DFT results

Q: What does r²SCAN+rVV10//rev-vdW-DF2 give for CHCN* dissociation into CH* and CN* on Cu(111) (remark: the same calculation in rev-vdW-DF2 missed its lab check)?
A: The activation barrier from the adsorbed reactant is 1.62 eV.

Q: What does optB88-vdW//rev-vdW-DF2 give for the reaction CHNH* → CH* + NH* on Al-terminated γ-TiAl(110) (remark: the same calculation in rev-vdW-DF2 missed its lab check)?
A: The activation barrier from the adsorbed reactant is 0.34 eV.

Task: estimate the r²SCAN+rVV10//rev-vdW-DF2 result for the surface reaction CH3CH2I_ads → CH3CHI_ads + H_ads on single-crystal Mo(110) (remark: the same calculation in rev-vdW-DF2 missed its lab check; the path may rise further; only an estimate, as no saddle converged; a reactant or product has no intact minimum; further bonds break past the saddle).
Answer: activation barrier from the adsorbed reactant 0.29 eV and energy of the transition state relative to the gas-phase reactant -1.26 eV

Task: estimate the optB88-vdW//rev-vdW-DF2 result for the surface reaction Mo(NH)(PF3)2(ads) → MoN(PF3)2(ads) + H(ads) on the Mo/N-terminated (001) plane of β-Mo2N (remark: the same calculation in rev-vdW-DF2 missed its lab check).
Answer: activation barrier from the adsorbed reactant 1.23 eV